First-principles data

When Co5NbTa2Ti2 [P4/mmm] (+3% biaxial strain in the (110) plane) is calculated with DFT (PBE) (remark: doubtful), the energy relative to the unstrained cell is 10.88 meV/atom.
When θ-Al2O3 (+1% biaxial strain in the (001) plane) is calculated with DFT (PBEsol), the energy relative to the unstrained cell is 2.081 meV/atom and the mean in-plane stress, positive in tension is 3.858 GPa.
When AgCuNi4Sn2 [R-3m] (+2.4% uniaxial strain along [1-100], other dimensions held) is calculated with PET-OMat-S (machine-learned potential), the energy relative to the unstrained cell is 5.196 meV/atom and the uniaxial stress, positive in tension is 4.747 GPa.
When GeSi3O8 [P2/m] (+2% biaxial strain in the (010) plane, other dimensions held) is calculated with CHGNet 0.3.0 (machine-learned potential), the energy relative to the unstrained cell is 9.880 meV/atom and the mean in-plane stress, positive in tension is 9.082 GPa.
We ran PET-OMAD-S (machine-learned potential) on AgCuSn [I4/mmm] (+2.4% uniaxial strain along [110], other dimensions held) and found that its energy relative to the unstrained cell is 3.371 meV/atom and its uniaxial stress, positive in tension is 2.387 GPa.
We ran DFT (LDA) on NaCl-type SeSn (+2.4% biaxial strain in the (110) plane) and found that its energy relative to the unstrained cell is 9.134 meV/atom and its mean in-plane stress, positive in tension is 2.487 GPa.
When Al9Co2Eu [P6/mmm] (+1.5% uniaxial strain along [1-100]) is calculated with MACE-MPA-0 (machine-learned potential), the energy relative to the unstrained cell is 1.121 meV/atom and the uniaxial stress, positive in tension is 1.381 GPa.
We ran MACE-MPA-0 (machine-learned potential) on ordered Ge0.125Si0.875 [R3m] (-2.25% biaxial strain in the (0001) plane) and found that its energy relative to the unstrained cell is 13.05 meV/atom and its mean in-plane stress, positive in tension is -4.596 GPa.
When ordered Mg0.5Zn0.5O [P3m1] (-0.75% biaxial strain in the (0001) plane) is calculated with DFT (PBEsol), the energy relative to the unstrained cell is 0.927 meV/atom and the mean in-plane stress, positive in tension is -1.550 GPa.
We ran DFT (PBEsol) on 14H-CSi (+3% biaxial strain in the (10-10) plane) (remark: doubtful) and found that its energy relative to the unstrained cell is 28.94 meV/atom.
When Mg2O3Zn [I4/mmm] (+0.8% uniaxial strain along [100]) is calculated with rigid-ion Morse (force field), the energy relative to the unstrained cell is 0.495 meV/atom and the uniaxial stress, positive in tension is 2.087 GPa.
When cubic perovskite CaCsF3 [Pm-3m] (+3% biaxial strain in the (001) plane) is calculated with PET-OMAD-S+D3(BJ) (machine-learned potential), the energy relative to the unstrained cell is 11.78 meV/atom and the mean in-plane stress, positive in tension is 3.319 GPa.
When WMo3N4 [P-6m2] (+2% uniaxial strain along [1-100]) is calculated with SevenNet-0 (machine-learned potential), the energy relative to the unstrained cell is 3.462 meV/atom and the uniaxial stress, positive in tension is 5.524 GPa.
We ran Stillinger-Weber (force field) on ordered Cd0.5Zn0.5S [Pm] (-0.75% biaxial strain in the (001) plane) and found that its energy relative to the unstrained cell is 1.131 meV/atom and its mean in-plane stress, positive in tension is -1.111 GPa.
We ran DFT (PBEsol) on GeMoSi3W [Amm2] (+1% biaxial strain in the (100) plane, other dimensions held) and found that its energy relative to the unstrained cell is 4.670 meV/atom and its mean in-plane stress, positive in tension is 5.407 GPa.
We ran DFT (PBEsol) on GaZn5 [P-6m2] (-3% uniaxial strain along [1-100]) (remark: doubtful) and found that its energy relative to the unstrained cell is 2.504 meV/atom.
When a two-dimensional crystal of SSb2SeTe (+4.5% biaxial strain in its plane) is calculated with DFT (LDA), the energy relative to the unstrained cell is 29.70 meV/atom and the mean in-plane stress, positive in tension is 3.569 N/m.
When O6Pb2SnZr [Pmm2] (+3.6% biaxial strain in the (010) plane, other dimensions held) is calculated with DFT (PBEsol) (remark: doubtful), the energy relative to the unstrained cell is 29.90 meV/atom.
When ordered Si0.5Ge0.25Sn0.25 [P-4m2] (-2.4% biaxial strain in the (001) plane) is calculated with DFT (PBE), the energy relative to the unstrained cell is 11.08 meV/atom and the mean in-plane stress, positive in tension is -3.056 GPa.
When HfZrS2Se2 [P-3m1] (+2% uniaxial strain along [1-100]) is calculated with PBE+D3(BJ), the energy relative to the unstrained cell is 3.330 meV/atom and the uniaxial stress, positive in tension is 2.366 GPa.
We ran Stillinger-Weber (force field) on a sheet of Mo2S3Se (+1% biaxial strain in its plane) and found that its energy relative to the unstrained cell is 2.303 meV/atom and its mean in-plane stress, positive in tension is 1.236 N/m.
When Ga9In2N12Y [P1] (-1.5% biaxial strain in the (010) plane) is calculated with DFT (PBE), the energy relative to the unstrained cell is 5.169 meV/atom and the mean in-plane stress, positive in tension is -4.321 GPa.
When ordered Mg0.25Zn0.75O [P3m1] (-1% uniaxial strain along [0001]) is calculated with DFT (PBEsol), the energy relative to the unstrained cell is 0.512 meV/atom and the uniaxial stress, positive in tension is -1.267 GPa.
We ran optB88-vdW on ZrMoP [P-62m] (+1.6% biaxial strain in the (0001) plane) (remark: doubtful: it includes the strain energy of another functional's geometry) and found that its energy relative to the unstrained cell is -9.554 meV/atom.